Computed values

Crystal; Space group; Method; Result; experimental value
metaarsenic acid; C2/c, monoclinic; HSE06; calculated least direct gap 4.74 eV; -
CdBe4Te5; I-4m2; r²SCAN; calculated least direct gap 2.18 eV; -
beryllium silicon nitride; P41212, tetragonal; HSE06; "calculated least direct gap 6.63 eV; density 3.14 g/cm³; energy above competing phases 28 meV/atom"; BeSiN2 (wurtzite, P63mc): density = 3.24 g/cm³ (calculated from lattice parameters, X-ray)
antimony telluride; P-3c1, trigonal; HSE06; calculated least direct gap 0.75 eV; -
litidionite (KNaCuSi4O10); -; HSE06; calculated least direct gap 5.02 eV; -
ScIn2GaO6; Pna21, orthorhombic; r²SCAN; calculated least direct gap 2.72 eV; -
MgZnTe2; I-42d, tetragonal; HSE06; "calculated least direct gap 2.79 eV; calculated band gap with spin-orbit coupling 2.50 eV"; -
N-wollastonite (YSiO2N); C2/c; HSE06; calculated least direct gap 5.71 eV; -
BeGa2SiN4; Pc, monoclinic; HSE06; calculated least direct gap 5.02 eV; -
Na7AsS2; Cmcm, orthorhombic; HSE06+D3; "calculated least direct gap 1.98 eV; calculated band gap with spin-orbit coupling 1.86 eV; density 2.39 g/cm³; energy above competing phases 20 meV/atom"; -
SrRuH8; I41/acd, tetragonal; HSE06; "calculated least direct gap 4.51 eV; calculated band gap with spin-orbit coupling 4.42 eV"; -
Mg4RuO5; C2/m, monoclinic; HSE06; "calculated least direct gap 3.37 eV; calculated band gap with spin-orbit coupling 2.71 eV"; -
AgHgVO4; Fdd2, orthorhombic; HSE06; calculated least direct gap 2.87 eV; -
La2OCl4; P21/m; HSE06; calculated least direct gap 5.09 eV; -
GeSeS; P-1, triclinic; r2SCAN+D4; calculated least direct gap 2.12 eV; -
wurtzite MgSe; P63mc; HSE06; "calculated least direct gap 3.66 eV; calculated band gap with spin-orbit coupling 3.54 eV"; MgSe (zinc blende, F-43m): band gap = 4.05 eV (300 K)